Simulation summary

Q: What does DFT-HSE06 give for O_ad on free-standing ML 2H-WS2?
A: The stable defect charge q (EF = midgap) is 0.00 e and the unique stable charge state is 0.00 e.

Q: What does DFT-HSE06 give for interstitial Se inside the layer in free-standing monolayer InSe?
A: The stable defect charge q (EF = midgap) is 0.00 e and the unique stable charge state is 0.00 e.

Q: What does dielectric-dependent range-separated hybrid r2SCAN give for Cr_ad on free-standing ML 2H-MoS2?
A: The stable defect charge q (EF = midgap) is 1 e, the highest stable charge state is 1 e and the most negative thermodynamically stable charge is 0.00 e.

Task: estimate the DFT-HSE06 result for a complex of substitutional O_B and a neighboring H adatom in an isolated h-BN monolayer.
Answer: stable defect charge q (EF = midgap) 0.00 e, highest stable charge state 0.00 e and most negative thermodynamically stable charge -1 e

Q: What does dielectric-dependent range-separated hybrid r2SCAN give for substitutional P on the Se site in freestanding 2H-MoSe2 monolayer?
A: The stable defect charge q (EF = midgap) is -1 e, the highest stable charge state is 0.00 e and the most negative thermodynamically stable charge is -1 e.

Task: estimate the dielectric-dependent range-separated hybrid r2SCAN result for substitutional Re on the Zr site in freestanding 1T-ZrS2 monolayer.
Answer: stable defect charge q (EF = midgap) 0.00 e, highest stable charge state 2 e and most negative thermodynamically stable charge -2 e

Q: What does r2SCAN+rVV10 give for substitutional H on the S site in freestanding 1T-PtS2 monolayer?
A: The stable defect charge q (EF = midgap) is 0.00 e.

Q: What does DFT-HSE06 give for an adatom of O on free-standing monolayer 1T-SnS2?
A: The stable defect charge q (EF = midgap) is 0.00 e, the highest stable charge state is 2 e and the most negative thermodynamically stable charge is 0.00 e.